Compound	Symmetry	Theory	Result
triclinic AgNi₂TeO₆	P1, #1	r²SCAN	magnetic transition temperature from mean-field theory (MFT) 145 K; θCW -158 K
monoclinic Sr₈Ga₂Al	C2/m, #12	r²SCAN	absolute value of the nuclear quadrupole coupling constant of aluminum 3.64 MHz; Al NQR frequency ν_NQR (highest line) 1.06 MHz
V2FeNi	P4/mmm	r²SCAN	θCW -877 K; spin-wave stiffness coefficient 1390 meV Å²; A_exch 21 pJ/m
SrAu4Zn2	I4/mmm	r²SCAN	absolute value of the nuclear quadrupole coupling constant of gold 197 MHz; Au NQR frequency ν_NQR (highest line) 98.6 MHz